First-principles data

When Ge3Si7 in #160 is calculated with B3PW91, the theoretical smallest direct gap is 2.280 eV. We ran ωB97X on FrYSe2 in R-3m (+1.6% uniaxial strain along [11-20]) and found that its theoretical smallest direct gap is 7.116 eV. When LaIBr2 in #36 (+2% uniaxial strain along [100], other dimensions held) is calculated with HSE06+D3(BJ), the theoretical smallest direct gap is 3.653 eV, the E(ε) − E(0) is 2.454 meV per atom and the uniaxial stress (tension positive) is 1.186 GPa. Experimentally, LiGaS2 (Pna21) has a band gap of 4.15 eV. When LiGaS2 in I-42d is calculated with PBEsol, the theoretical smallest direct gap is 2.898 eV. When NaH3N3C3O3Cl in #160 (-1.5% biaxial strain in the (0001) plane) is calculated with HSE06, the theoretical smallest direct gap is 6.528 eV. We ran HSE06 on BaMgAsBr in #129 (+2% biaxial strain in the (110) plane, other dimensions held) and found that its theoretical smallest direct gap is 1.990 eV, its E(ε) − E(0) is 5.535 meV per atom and its half-trace of the in-plane stress tensor (compression negative) is 1.436 GPa. When Y2Cl2I3Br in P1 (on the lattice of Sc2Cl2I3Br) is calculated with HSE06+D3(BJ), the theoretical smallest direct gap is 3.343 eV. We ran r2SCAN on In3AlAs3Sb in #25 (at 1.5 GPa) and found that its theoretical smallest direct gap is 0.375 eV.